Calculated properties

Compound	Symmetry	System	Theory	Remark	Result
dissociation of adsorbed CO2 into adsorbed CO and O on C-precovered Ir(111) (3.9 C atoms per nm²)	-	surface cell area 1.03 nm²	RPBE//rev-vdW-DF2	not checked against measurements; the search may have missed a lower arrangement of the layer	reaction energy (each species adsorbed separately) 0.28 eV
CCHCHCHCCHCHC(a) → CHCHCHC(a) + CCHCHC(a) on nitrogen-precovered rhodium (111) at 4.0 N nm⁻²	-	surface cell area 1.01 nm²	rev-vdW-DF2	not checked against measurements; the layer rearranges into a higher form than its reference, and a lower one may exist	reaction energy (each species adsorbed separately) 0.51 eV
wurtzite AlN	P63mc	interstitial N, charge -2, spin 1/2, about Cs symmetry, nucleus: N with 4 Al at 1.88 to 1.91 Å, 5.12 Å from the atom with the most spin	DD-PBE0 on HSE06 geometries	this charge is never the stable one	isotropic ¹⁴N hyperfine coupling a 4.82 MHz; axial ¹⁴N hyperfine coupling b (A∥ = a + 2b) 0.91 MHz; quadrupole coupling eQVzz/h of ¹⁴N -0.26 MHz; net spin on the atom (in its Voronoi cell) 0.018 electrons
free pair of neutral tin and iodine atoms	-	most stable electronic state found, E = 0 for the dissociated atoms	scalar-relativistic r2SCAN	not checked against measurements	interaction energy (0.35 Å apart) 9626.9 eV; interaction energy (0.4 Å apart) 6739.4 eV; interaction energy (0.45 Å apart) 4886.3 eV; interaction energy (0.5 Å apart) 3619.3 eV; interaction energy (0.6 Å apart) 2044.8 eV; interaction energy (0.7 Å apart) 1203.9 eV
SiO2 on Si(001) (model 4)	-	O dangling bond (backed by one Si) (charge -1; 7.5 Å into the amorphous SiO2 from the interface; nearest its centre are O at 0.0 Å, Si at 1.5 Å and O at 2.7 Å) in a stack	PBEsol on HSE06 geometries	atoms' shifts narrowly missed their lab check; one small model of the interface	initial-state O 1s binding-energy shift caused by the defect (one atom 4.0 Å from the defect's centre) -0.58 eV; initial-state Si 2p binding-energy shift caused by the defect (one atom 4.1 Å from the defect's centre, the lower in value of 2 sorts there) -0.87 eV; initial-state Si 2p binding-energy shift caused by the defect (one atom 4.1 Å from the defect's centre, the higher in value of 2 sorts there) -0.52 eV
Si diffusion into the W(110) surface	-	1.8 Si atoms/nm², from its most stable site on the surface to that 2.15 to 4.3 Å deep	rev-vdW-DF2	not checked against measurements; the saddle leads to a state with a displaced host atom	rate prefactor (300 °C) 1.7e+12 s⁻¹
CCHC(C)O* + O* → CCC(C)O* + OH* step on the (321) surface of Mo	-	-	r2SCAN+rVV10//rev-vdW-DF2	the same calculation in rev-vdW-DF2 missed its lab check	activation barrier from the separately adsorbed reactants 1.96 eV
gas-phase reaction ZnMe(NHtBu) → ZnMe + NHtBu	-	-	PBE0-D3(BJ)	-	Zn-N distance to the leaving ligand in the reactant 1.804 Å; total Wiberg-Mayer bond order to the leaving ligand 0.50; relaxed force constant of the bond that breaks 344 N/m; Bader charge on the leaving ligand in the reactant -0.56 e; electronic dissociation energy to unrelaxed fragments 332 kJ/mol
CH3CHCH2(ad) → CH3CCH2(ad) + H(ad) on β-Mo2N(001) (Mo/N-terminated)	-	-	rev-vdW-DF2	this method missed its lab check	activation barrier from the adsorbed reactant 0.45 eV; energy of the transition state relative to the gas-phase reactant -1.07 eV
N substituting for Se in free-standing monolayer 2H-WSe2	-	-	rev-vdW-DF2	a lower bound, as the guest's own compounds aren't counted; not checked against measurements	formation energy when neutral (W-rich, with N from N2 gas) 0.29 eV; formation energy when neutral (Se-rich, with N from N2 gas) 1.03 eV
Si dangling bond back-bonded to two N and one O near the Si4O5N2/Si(001) interface	-	4.1 Å into the amorphous Si4O5N2 from interface 1, total charge 0, reaction: Si-H + H2O → Si-OH + H2	r2SCAN+rVV10	one path at one site in one model; an end point may not be fully relaxed; more than one step, with one saddle converged; not checked against measurements	energy of the transition state relative to the neutral passivated site alone and H2O in the gas -0.45 eV
Cu2O(100) with 5.6 bridging OH per nm² (a model of copper's native oxide)	-	reaction O-H* + Ru(tmm)(CO)3 → O-Ru(CO)3(tmm·H)* (Ru(tmm)(CO)3 = tricarbonyl(trimethylenemethane)ruthenium) at a full inhibitor layer of acetylacetone (enol) (bound by Hacac + OH* → C5H7O2* + H2O; 2.8 per nm²), less one molecule per cell,, 1.43 nm² cell, gas at 10 Pa	transition-state theory on r2SCAN+rVV10	not checked against measurements; the product can fall back, so it assumes a further step that takes 1 s; with estimated vibrations	log10 of the net rate per site in s⁻¹, ignoring competing reactions (150 °C) -11.5; log10 of the net rate per site in s⁻¹, ignoring competing reactions (250 °C) -12.0; log10 of the net rate per site in s⁻¹, ignoring competing reactions (350 °C) -12.3
(0001)-oriented β-Si3N4 with surface concentrations of 6.0 × 10¹⁴ NH2/cm² and 6.0 × 10¹⁴ NH/cm²	-	surface N atom (bonded to 2 H and Si, and to In of the adsorbate; donating an H bond to N; level with the adsorbate-free surface's top heavy atom; one of 2 alike) beside the adsorbed product of the step N-InMe2* + NH3 → N-InMe(NH2)* + CH4 (earlier: InMe3 binds at N-H and loses Me as CH4), 0.67 nm⁻² coverage	PBEsol ΔSCF on r2SCAN+rVV10 geometries	its lab check passed, but had no case like this; the product may have lower forms	core-level N 1s binding energy (from the vacuum level of the adsorbate-free surface, calibrated to one measured line) 402.70 eV; core-level N 1s binding-energy shift (relative to the substrate's own line) 2.15 eV
gas-phase dissociative electron attachment e⁻ + Ta(NtBu)F3 → Ta(NtBu)F2⁻ + F	-	-	r2SCAN-D4//ωB97X-D3(BJ)	not checked against measurements	thermochemical threshold energy at 0 K 5.28 eV
cubic BAs	F-43m, #216	boron vacancy, net magnetization 1 μB (q = -2), 0 μB (q = -3)	DD-r2SCAN	-	mass-weighted displacement ΔQ between the charge states (-2/-3) 1.39 amu^½ Å; largest displacement of an atom between the charge states (-2/-3) 0.08 Å
hcp Ru asymmetric 86° GB (8 -9 1 5)/(4 -3 -1 -15) with interstitial O	-	site ranked 105 of 143 by stability with a machine-learned interatomic potential (1 = most stable), 0.97 solute atoms/nm²	LAK + Landauer transport	the same calculation in r2SCAN missed its lab check on pure metals' clean boundaries	specific resistance added to the clean boundary's 0.050 fΩ m²; specific resistance 0.872 fΩ m²; mean electron reflection probability (incident from the (8 -9 1 5) grain) 56.0 %; mean electron reflection probability (incident from the (4 -3 -1 -15) grain) 61.8 %; Landauer conductance per area 0.6757 ×10¹⁵ S/m²
gas-phase reaction Hf(NMe2)3(OAc) → Hf(NMe2)3 + OAc	-	-	ωB97M-V//PBE0-D3(BJ)	not checked against measurements; the functionals disagree widely	bond dissociation enthalpy at 298 K 579.1 kJ/mol; Gibbs energy of reaction at 298 K and 1 bar 522 kJ/mol; Gibbs energy of reaction at 500 K and 1 bar 482 kJ/mol; Gibbs energy of reaction at 700 K and 1 bar 443 kJ/mol
bare, unpassivated (100) TiN	-	F atom (bonded to Ti of the surface; one of 3 alike) of reacted NF3 (split into N (on N and Ti) and 3 × F (on Ti)), 0.86 nm⁻² coverage	r2SCAN ΔSCF on r2SCAN+rVV10 geometries	its lab check passed, but had no case like this; other products may be lower	core-level F 1s binding energy (from the Fermi level, calibrated to one measured line) 683.96 eV
adsorbed SiHCl3 on alpha-quartz SiO2(0001), 9.7 geminal SiOH/nm²	-	molecular adsorption, coverage 0.70 nm⁻²	r2SCAN+rVV10	-	net Bader charge on the adsorbate 0.01 e; vacuum level shift on adsorption -0.22 eV
monoclinic HfO2	P2_1/c, #14	substitutional tungsten impurity at the hafnium site, direction-averaged, q = +2, n_def = 1e20 cm⁻³, carrier-phonon scattering not included	HSE06 (partly with r2SCAN force constants) + T-matrix and Boltzmann transport	the same calculation in r2SCAN missed its lab check on dopants that give free carriers; the defect's scattering is probably a little low; the change in the bonds probably reaches beyond the atoms calculated; the host's anharmonic force constants fit less well than usual	reduction of the lattice thermal conductivity at 300 K 8.3 %; added thermal resistivity at 300 K 6.9 m K/kW
amorphous In-Ga-Zn oxide (In:Ga:Zn = 2:1:1)	-	O atom (bonded to 2 In and 1 Ga; 1.77 Å from the defect) at interstitial H (charge -1; as a hydroxyl; nearest metals In at 2.5 Å, Zn at 2.5 Å, In at 2.6 Å, In at 2.6 Å and Zn at 2.7 Å)	r2SCAN	such values missed their lab check; a learned potential made the glass; metals trap two of the electrons, and in HSE06 such forms are almost never as stable as charge +1	quadrupole coupling C_Q of ¹⁷O 4.27 MHz; field-gradient asymmetry η 0.40
elementary step SiHI* → SiH* + I* on the Si-terminated (210) surface of TiSi (cell with b < c < a)	-	-	rev-vdW-DF2	this method missed its lab check; the saddle has no imaginary mode on a rigid slab	activation barrier from the adsorbed reactant 0.24 eV
process e⁻ + RuF2(CO)2 → RuF2(CO)⁻ + CO (DEA, gas phase)	-	-	r2SCAN-D4//ωB97X-D3(BJ)	not checked against measurements; a ground state's spin is unsure	thermochemical threshold energy at 0 K -1.09 eV
Si vacancy near the interface of SiO2 on 4H-SiC(11-20)	-	on the 4H-SiC side, 5.3 Å from interface 2, site with 4 C nearest neighbors	r2SCAN	one site in one model; one charge is only metastable; the same calculation in HSE06 missed its lab check	transition level above valence band of 4H-SiC (-3/-4) 2.91 eV